First-principles data

[r2SCAN+SOC] Re₅Ag₃ [No. 35]: electronic density of states near the Fermi level (within about 0.2 eV) = 0.736 states/eV per atom
[r2SCAN] Mg₂Sc₂Ti [No. 139]: electronic density of states near the Fermi level (within about 0.2 eV) = 0.711 states/eV per atom
[r2SCAN] L10 TiRh, +1.5% shear strain between [100] and [001]: electronic density of states near the Fermi level (within about 0.2 eV) = 1.168 states/eV per atom, average Fermi velocity = 3.579 10⁵ m/s, E_strain = 0.451 meV per atom, shear stress τ = 0.703 GPa
[SCAN+rVV10] UAgAl [No. 194]: electronic density of states near the Fermi level (within about 0.2 eV) = 1.061 states/eV per atom, spin polarisation in the vicinity of the Fermi level = 59.24 %, highest spin moment of any atom = 2.963 μB
[BEEF-vdW] CaPdF₅ [No. 71]: electronic density of states near the Fermi level (within about 0.2 eV) = 0.221 states/eV per atom
[LDA] InMnAu₂ [No. 225]: electronic density of states near the Fermi level (within about 0.2 eV) = 0.413 states/eV per atom, average Fermi velocity = 7.861 10⁵ m/s, spin polarisation in the vicinity of the Fermi level = -24.78 %, highest spin moment of any atom = 3.709 μB
[TM] BaRh3Cu2 [P6/mmm]: electronic density of states near the Fermi level (within about 0.2 eV) = 1.152 states/eV per atom
[HSE06] Cu₆Sn [No. 166], +1.5% biaxial strain in the (10-10) plane: electronic density of states near the Fermi level (within about 0.2 eV) = 0.223 states/eV per atom